Simulation summary

| Crystal | Space group | Case | Method | Remark | Result |
|---|---|---|---|---|---|
| BiSb3Te6 | Imm2 | (100) surface, 4.3 Å film | GGA-PBEsol | - | surface energy per unit area 0.23 J/m2 |
| SnGeS2Se2 | P222 | - | DFT-LDA | doubtful: it includes the strain energy of another functional's geometry | energy of mixing ΔE_mix (reference states: SnSSe and GeSSe, both in space group Pccm) 1.899 meV atom⁻¹ |
| CrMn2Ni | Fm-3m | (110) surface, 8.0 Å film | PET-OMat-S (machine-learned potential) | - | surface energy per unit area 2.06 J/m2 |
| In2Te (indium telluride) | Cmcm | (100) surface, 6.5 Å film | HSE12s | - | theoretical band-gap energy 0.00 eV |
| Ir-Co-Zn compound Ir2CoZn | R3m | - | PBEsol+DMFT | - | largest long-lived d-shell local moment in the paramagnetic state 0.856 μ_B; max. instantaneous d moment 1.609 μ_B; mass enhancement m*/m 1.793 |
| In4AlAsSb4 | Imm2 | (010) surface, 9.0 Å film | HSE | - | mean nearest-neighbour distance 2.721 Å; distance between the top and bottom atomic planes of the slab 8.048 Å; minimum distance between any two atoms 2.613 Å |
| VWAsP | Pmn21 | (010) surface, 17.1 Å film | SevenNet-0 (machine-learned potential) | - | surface energy per unit area 1.56 J/m2 |
| AgGaSTe | Cc | - | GGA-PBEsol | - | frequency of the lowest Γ-point optical mode (negative values denote imaginary frequencies) 31.89 cm^-1 |
| Ge9C | Cm | - | PET-OMAD-S (machine-learned potential) | - | K0 76 GPa |
| Hg2Zn3S2Te3 | Imm2 | (010) surface, 6.4 Å film | GGA-PBEsol | - | ionisation energy 4.72 eV |
| Sc-Zr-Ir-Co compound ScZrIrCo | F-43m | - | GGA-PBEsol | - | volume 16.1 Å3/atom |
| InGa4As2Sb3 | F222 | Ge_Ga (site 2 of 2), 1 in 12 | HSE | - | theoretical E_LUMO − E_HOMO 0.000 eV |
| Li2VF6 (lithium vanadium fluoride) | P42/mnm | - | r2SCAN+rVV10 | - | maximum atom-resolved spin moment 0.835 μ_B |
| Nb4Mn6SiGe | P-3m1 | - | HSE | doubtful | volume 16.0 Å3/atom |
| rock-salt SnTe | Fm-3m | Ge substituting for Te, 1 in 16 | r²SCAN | - | unit-cell parameter a 6.315 Å; average distance from the dopant site to its 6 nearest neighbors 2.926 Å; volume change per atom -2.609 % |
| InGa3TeSe3 | P3m1 | Cl_Se (site 2 of 3), 1 in 12 | SevenNet-l3i5+D3(BJ) (machine-learned potential) | - | substitution energy E_sub -0.07 eV |
| Cu-Zn compound Cu7Zn2 | P-62m | neutral Va_Cu (11-fold site), 27-atom cell | r²SCAN | - | density of electronic states g(E) within roughly 0.4 eV on either side of the Fermi level 0.286 states/eV per atom |
| La-In-Sn compound La12InSn3 | P4/mmm | As_Sn (site 1 of 2), 1 in 6 | vdW-DF2 | doubtful: it includes the strain energy of another functional's geometry | substitution energy E_sub -0.12 eV |
| Mg-Rh-In compound MgRh2In | Fm-3m | - | r²SCAN | - | unit-cell parameter a 6.297 Å |
| Li2RaGeSe4 | I-42m | (100) surface, 7.0 Å film | N12-SX | - | ionisation energy 6.20 eV |
| GeCr2VSeS5 | P1 | - | HSE | - | net magnetic moment μ 0.71 μ_B/atom |
| Ca2FeRu3Si2P2 | C2 | - | mBEEF | doubtful: it includes the strain energy of another functional's geometry | formation enthalpy -0.74 eV/atom |
| ZrCd | P4/nmm | (110) surface, 8.7 Å film | GGA-PBEsol | - | E_vac − EF 3.80 eV |
| MgCd2O3 (magnesium cadmium oxide) | Cc | (010) surface, 10.4 Å film | HISS | - | electron affinity χ 3.83 eV |